Calculated properties

* tetragonal CaRbIBr2 (space group P4mm): r2SCAN+rVV10 principal EFG component Vzz at the Rb site 0.86 ×10²¹ V/m², ηQ(Rb) 0.00, modulus of the rubidium nuclear quadrupole coupling e²Qq/h 2.76 MHz, highest-frequency Rb NQR line 1.38 MHz, principal EFG component Vzz at the Ca site 1.56 ×10²¹ V/m², ηQ(Ca) 0.00
* orthorhombic In2RhBa (space group Cmcm): r²SCAN principal EFG component Vzz at the Ba site 8.19 ×10²¹ V/m², ηQ(Ba) 0.49, modulus of the barium nuclear quadrupole coupling e²Qq/h 46.8 MHz, highest-frequency Ba NQR line 24.3 MHz, principal EFG component Vzz at the Rh site 7.90 ×10²¹ V/m², ηQ(Rh) 0.06
* trigonal BiBaCsI6 (space group P312): r2SCAN+rVV10 principal EFG component Vzz at the I site 35.3 ×10²¹ V/m², ηQ(I) 0.26, modulus of the iodine nuclear quadrupole coupling e²Qq/h 588 MHz, highest-frequency I NQR line 174 MHz
* monoclinic Ag2PtCa8 (space group Cm): r²SCAN principal EFG component Vzz at the Ag site -6.32 ×10²¹ V/m², ηQ(Ag) 0.94
* monoclinic Ga8Pd2Mg (space group C2/m): r²SCAN principal EFG component Vzz at the Mg site -2.92 ×10²¹ V/m², ηQ(Mg) 0.25, modulus of the magnesium nuclear quadrupole coupling e²Qq/h 14.1 MHz, highest-frequency Mg NQR line 4.17 MHz, principal EFG component Vzz at the Pd site 1.35 ×10²¹ V/m², ηQ(Pd) 0.36
* hexagonal Zn9Ni6LaCa2 (space group P6/mmm): r²SCAN principal EFG component Vzz at the Ca site -0.90 ×10²¹ V/m², ηQ(Ca) 0.00, modulus of the calcium nuclear quadrupole coupling e²Qq/h 0.889 MHz, highest-frequency Ca NQR line 0.191 MHz, principal EFG component Vzz at the La site 2.07 ×10²¹ V/m², ηQ(La) 0.00
* monoclinic C7H4ClFO (space group P21/c): r2SCAN+rVV10 principal EFG component Vzz at the O site -13.7 ×10²¹ V/m², ηQ(O) 0.20, modulus of the oxygen nuclear quadrupole coupling e²Qq/h 8.50 MHz, highest-frequency O NQR line 2.53 MHz, principal EFG component Vzz at the Cl site 28.9 ×10²¹ V/m², ηQ(Cl) 0.28
* orthorhombic MnEuBaS3 (space group Cmcm): r2SCAN+rVV10 principal EFG component Vzz at the Ba site -3.05 ×10²¹ V/m², ηQ(Ba) 0.89, modulus of the barium nuclear quadrupole coupling e²Qq/h 17.4 MHz, highest-frequency Ba NQR line 9.77 MHz, principal EFG component Vzz at the Eu site 2.89 ×10²¹ V/m², ηQ(Eu) 0.21
* eldfellite (sodium iron(III) sulfate): r2SCAN+U principal EFG component Vzz at the S site -3.12 ×10²¹ V/m², ηQ(S) 0.23, modulus of the sulfur nuclear quadrupole coupling e²Qq/h 5.24 MHz, highest-frequency S NQR line 2.64 MHz
* tetragonal ZnPd5Ti4 (space group P4/mmm): r²SCAN principal EFG component Vzz at the Zn site -0.80 ×10²¹ V/m², ηQ(Zn) 0.00, modulus of the zinc nuclear quadrupole coupling e²Qq/h 2.37 MHz, highest-frequency Zn NQR line 0.712 MHz
* Li2CoGaF8 (space group Cmmm): r2SCAN+U principal EFG component Vzz at the Li site 0.031 ×10²¹ V/m², ηQ(Li) 0.15, modulus of the lithium nuclear quadrupole coupling e²Qq/h 0.030 MHz, highest-frequency Li NQR line 0.015 MHz, principal EFG component Vzz at the Co site 13.3 ×10²¹ V/m², ηQ(Co) 0.17
* La2Ag4Zn3Al (space group P-4m2): r²SCAN principal EFG component Vzz at the La site 4.75 ×10²¹ V/m², ηQ(La) 0.63, modulus of the lanthanum nuclear quadrupole coupling e²Qq/h 23.6 MHz, highest-frequency La NQR line 4.85 MHz, principal EFG component Vzz at the Al site -1.36 ×10²¹ V/m², ηQ(Al) 0.00
* C8H4N4S2 (space group P21/c): r2SCAN+rVV10 principal EFG component Vzz at the S site -21.1 ×10²¹ V/m², ηQ(S) 0.87, modulus of the sulfur nuclear quadrupole coupling e²Qq/h 35.4 MHz, highest-frequency S NQR line 19.8 MHz
* triclinic C28H32B2N8O2S4U (space group P-1): r2SCAN+rVV10 principal EFG component Vzz at the U site 84.7 ×10²¹ V/m², ηQ(U) 0.13, principal EFG component Vzz at the B site -1.82 ×10²¹ V/m², ηQ(B) 0.75, modulus of the boron nuclear quadrupole coupling e²Qq/h 1.79 MHz, highest-frequency B NQR line 0.974 MHz
* rhombohedral CdHg3Cs2F12 (space group R-3m): r²SCAN principal EFG component Vzz at the Cs site -1.03 ×10²¹ V/m², ηQ(Cs) 0.00, modulus of the cesium nuclear quadrupole coupling e²Qq/h 0.085 MHz, highest-frequency Cs NQR line 0.018 MHz, principal EFG component Vzz at the Cd site 4.06 ×10²¹ V/m², ηQ(Cd) 0.00
* orthorhombic TaFe2Si (space group Cmcm): r²SCAN principal EFG component Vzz at the Fe site -3.20 ×10²¹ V/m², ηQ(Fe) 0.70, principal EFG component Vzz at the Ta site -10.2 ×10²¹ V/m², ηQ(Ta) 0.41, modulus of the tantalum nuclear quadrupole coupling e²Qq/h 780 MHz, highest-frequency Ta NQR line 164 MHz
* MgSO4·H2O (space group C2/c): r²SCAN principal EFG component Vzz at the Mg site 1.06 ×10²¹ V/m², ηQ(Mg) 0.26, modulus of the magnesium nuclear quadrupole coupling e²Qq/h 5.10 MHz, highest-frequency Mg NQR line 1.51 MHz, principal EFG component Vzz at the H site 3.14 ×10²¹ V/m², ηQ(H) 0.08
* tetragonal calcium hydride iodide (space group P4/nmm): r2SCAN+rVV10 principal EFG component Vzz at the Ca site 1.40 ×10²¹ V/m², ηQ(Ca) 0.00, modulus of the calcium nuclear quadrupole coupling e²Qq/h 1.38 MHz, highest-frequency Ca NQR line 0.296 MHz, principal EFG component Vzz at the H site -0.062 ×10²¹ V/m², ηQ(H) 0.00
* orthorhombic LuSmS3 (space group Cmcm): r²SCAN principal EFG component Vzz at the Lu site -8.21 ×10²¹ V/m², ηQ(Lu) 0.32, modulus of the lutetium nuclear quadrupole coupling e²Qq/h 693 MHz, highest-frequency Lu NQR line 147 MHz
* Pb2SeI2 (space group R-3m): r2SCAN+rVV10 principal EFG component Vzz at the Pb site 0.61 ×10²¹ V/m², ηQ(Pb) 0.00, principal EFG component Vzz at the Se site -1.96 ×10²¹ V/m², ηQ(Se) 0.00, principal EFG component Vzz at the I site 4.91 ×10²¹ V/m², ηQ(I) 0.00
* tetragonal MoWV (space group I4mm): r²SCAN principal EFG component Vzz at the Mo site -0.13 ×10²¹ V/m², ηQ(Mo) 0.00, modulus of the molybdenum nuclear quadrupole coupling e²Qq/h 0.070 MHz, highest-frequency Mo NQR line 0.021 MHz
* monoclinic Ta6CrC3S6 (space group C2/m): r²SCAN principal EFG component Vzz at the Cr site -0.65 ×10²¹ V/m², ηQ(Cr) 0.46, modulus of the chromium nuclear quadrupole coupling e²Qq/h 2.36 MHz, highest-frequency Cr NQR line 1.22 MHz
* cubic GaPtV6 (space group Pm-3): r²SCAN principal EFG component Vzz at the V site -1.78 ×10²¹ V/m², ηQ(V) 0.74, modulus of the vanadium nuclear quadrupole coupling e²Qq/h 2.24 MHz, highest-frequency V NQR line 0.451 MHz, principal EFG component Vzz at the Ga site 0.22 ×10²¹ V/m², ηQ(Ga) 0.00
* VCrC (space group P21212): r²SCAN principal EFG component Vzz at the V site -4.95 ×10²¹ V/m², ηQ(V) 0.67, modulus of the vanadium nuclear quadrupole coupling e²Qq/h 6.22 MHz, highest-frequency V NQR line 1.27 MHz, principal EFG component Vzz at the Cr site -3.72 ×10²¹ V/m², ηQ(Cr) 0.59
* CeMgSn2 (space group I-42m): r²SCAN principal EFG component Vzz at the Mg site 0.86 ×10²¹ V/m², ηQ(Mg) 0.13, modulus of the magnesium nuclear quadrupole coupling e²Qq/h 4.15 MHz, highest-frequency Mg NQR line 1.24 MHz
* monoclinic Cr2MgGe4O12 (space group C2): r2SCAN+U principal EFG component Vzz at the Mg site 1.60 ×10²¹ V/m², ηQ(Mg) 0.36, modulus of the magnesium nuclear quadrupole coupling e²Qq/h 7.70 MHz, highest-frequency Mg NQR line 2.25 MHz
* monoclinic NiZrHfSi2 (space group C2/m): r²SCAN principal EFG component Vzz at the Hf site 9.11 ×10²¹ V/m², ηQ(Hf) 0.40, modulus of the hafnium nuclear quadrupole coupling e²Qq/h 742 MHz, highest-frequency Hf NQR line 156 MHz, principal EFG component Vzz at the Zr site -2.54 ×10²¹ V/m², ηQ(Zr) 0.33
* SrCaMnWO6 (space group F-43m): r2SCAN+U principal EFG component Vzz at the W site -0.047 ×10²¹ V/m², ηQ(W) 0.00, principal EFG component Vzz at the O site -0.82 ×10²¹ V/m², ηQ(O) 0.62, modulus of the oxygen nuclear quadrupole coupling e²Qq/h 0.510 MHz, highest-frequency O NQR line 0.144 MHz
* tetragonal Cs2N3Br (space group P4/mbm): r2SCAN+rVV10 principal EFG component Vzz at the Cs site -0.46 ×10²¹ V/m², ηQ(Cs) 0.00, modulus of the cesium nuclear quadrupole coupling e²Qq/h 0.038 MHz, highest-frequency Cs NQR line 0.008 MHz, principal EFG component Vzz at the Br site 0.59 ×10²¹ V/m², ηQ(Br) 0.15
* tetragonal ZnIr3Ru2 (space group P4/mmm): r²SCAN principal EFG component Vzz at the Ru site -3.05 ×10²¹ V/m², ηQ(Ru) 0.00, modulus of the ruthenium nuclear quadrupole coupling e²Qq/h 33.9 MHz, highest-frequency Ru NQR line 10.2 MHz, principal EFG component Vzz at the Zn site -3.41 ×10²¹ V/m², ηQ(Zn) 0.00
* orthorhombic Ga9Rh3Zr2 (space group Cmcm): r²SCAN principal EFG component Vzz at the Zr site -0.55 ×10²¹ V/m², ηQ(Zr) 0.71, modulus of the zirconium nuclear quadrupole coupling e²Qq/h 2.36 MHz, highest-frequency Zr NQR line 0.655 MHz
* rhombohedral Ag7SbTe6 (space group R3): r2SCAN+rVV10 principal EFG component Vzz at the Sb site 0.89 ×10²¹ V/m², ηQ(Sb) 0.00, modulus of the antimony nuclear quadrupole coupling e²Qq/h 11.7 MHz, highest-frequency Sb NQR line 3.51 MHz